Calculated properties

[r²SCAN] SrZnRhSn2 (100) surface (P4/nmm), film 4.6 angstroms in thickness (remark: doubtful): mean density of states in a window of roughly ±0.2 eV centred on E_F = 0.473 states/eV per atom
[TPSS] BaLaSi2 (Cmcm): mean density of states in a window of roughly ±0.4 eV centred on E_F = 0.671 states/eV per atom
[HSE] Hf4N5 (I4/m), B substituting for N (4-fold site), 1 in 20: mean density of states in a window of roughly ±0.4 eV centred on E_F = 0.146 states/eV per atom
[r2SCAN+SOC] SrIr4Zn8 (C2/m), N(i)× defect, 26 atoms per supercell: mean density of states in a window of roughly ±0.4 eV centred on E_F = 0.395 states/eV per atom
[MACE-MPA-0+D3(BJ) (machine-learned potential)] Ge3Si3N8 (R3), Bi(Ge) defect, on 1 of 6 sublattice sites: substitution energy = 3.4 eV
[HSE] face-centered cubic gold, Na(Au) defect, on 1 of 27 sublattice sites: substitution energy = -0.7 eV
[GGA-PBEsol] Ba5Ta4O15 (P-3m1), P substituting for O (site 1 of 3), 1 in 15 (remark: doubtful): net spin magnetisation per cell = 0.125 Bohr magnetons, largest on-site spin moment = 0.058 Bohr magnetons
[GGA-PBEsol] Zr2AuAg (I4/mmm), Cd(Ag) defect, on 1 of 8 sublattice sites: substitution energy = -0.1 eV
[LDA] Cu7Al3 (C2/m) (remark: doubtful: it includes the strain energy of another functional's geometry): ΔH_f = -0.2 eV/atom
[vdW-DF3-opt1] TiBi4 (P4/mcc) (remark: doubtful): mean density of states in a window of roughly ±0.2 eV centred on E_F = 0.735 states/eV per atom
[LDA] KAgRuCl6 (P312), He(i)× defect, 27-atom cell, μ_i = μ_i(pure element) (remark: doubtful: it includes the strain energy of another functional's geometry): formation energy = 0.0 eV
[r²SCAN] In2AsSb (P1), V(As)× defect (site 2 of 2), 32 atoms per supercell: mean outward NN displacement Δr around the defect = -0.186 Å, largest displacement of a host atom = 0.904 Å